Calculated properties

1. pseudomorphic nickel on iridium (110), 2 ML thick: r2SCAN+rVV10 work function 4.22 eV, shortest distance from the first layer to substrate Ir 2.60 Å, Bader charge per atom of the first layer 0.12 e, magnitude of the top layer's Hirshfeld spin moment per atom 0.91 μB, top layer's d-band centre relative to the Fermi level -1.56 eV
2. H interstitial in amorphous In-Ga-O (In:Ga = 1:5), N = 180 atoms, sample 5: DD-PBE0 + transition-state theory with r2SCAN prefactors (remark: a learned potential made the glass; the activation energy is too high, to judge by measurements) log10 of the defect's diffusivity in cm²/s (at 100 °C, Fermi level at the conduction band minimum, with trapping at charge -1) -20.7, log10 of the defect's diffusivity in cm²/s (at 200 °C, Fermi level at the conduction band minimum, with trapping at charge -1) -16.6, log10 of the defect's diffusivity in cm²/s (at 300 °C, Fermi level at the conduction band minimum, with trapping at charge -1) -13.8, log10 of the defect's diffusivity in cm²/s (at 400 °C, Fermi level at the conduction band minimum, with trapping at charge -1) -11.9
3. gaseous Ir(C5Me5)⁺, doublet, cation of: (pentamethylcyclopentadienyl)iridium: ωB97X-D3(BJ) Hirshfeld charge on the Ir atom 0.38 e, Hirshfeld charge on the pentamethylcyclopentadienyl ligand 0.62 e, Hirshfeld spin population on the Ir atom 0.73, Hirshfeld spin population on the pentamethylcyclopentadienyl ligand 0.27
4. tetragonal WSi2 (I4/mmm, #139), free-standing (110) slab, 0.91 nm thick,, 4 monolayers, 300 K, transport along [1-1-1]: RPBE on rescaled r2SCAN geometries (remark: not checked against measurements) ballistic conductance per width 6.74 G₀/nm, ballistic conductance per cross-sectional area 0.569 ×10¹⁵ S/m², ratio to the bulk's ballistic conductance per area 3.57, ratio to the bulk's conductivity (at the same constant relaxation time) 1.90
5. clean p(2×2)-reconstructed Si(100) surface with asymmetric dimers, band of the torsion of CH3 bonded to N (one mode per cell) at the reacting site after the step Hf(NEtMe)4 → Hf(NEtMe)3* + NEtMe*, cell area 1.2 nm²: PBEsol (remark: the product may have lower forms) harmonic wavenumber 310 cm-1
6. MgO, interstitial Ti atom (Ti_i): r2SCAN with HSE06 band edges (remark: a lower state may be missing; a further charge may be stable) lowest stable charge 0.00 e
7. the gas-phase reaction GeMe3(SMe) → GeMe3 + SMe: ωB97M-V//PBE0-D3(BJ) (remark: not checked against measurements) bond dissociation enthalpy at 298 K 325.9 kJ/mol, Gibbs energy of reaction at 298 K and 1 bar 277 kJ/mol, Gibbs energy of reaction at 500 K and 1 bar 243 kJ/mol, Gibbs energy of reaction at 700 K and 1 bar 209 kJ/mol
8. Si dangling bond (backed by two N and one O) with added Cl near the interface of Si4O5N2 on Si(001), 1.9 Å into the a-Si4O5N2 from interface 1: HISS (remark: one site in one model; the site was built around H, so may be tight; a lower structure may be missing; not checked against measurements) passivation reaction energy (negative if exothermic) exchanging atoms with Cl2 molecules (Fermi level at mid-gap of Si) -2.61 eV, passivation reaction energy (negative if exothermic) from HCl, releasing 1/2 H2 (Fermi level at mid-gap of Si) -1.59 eV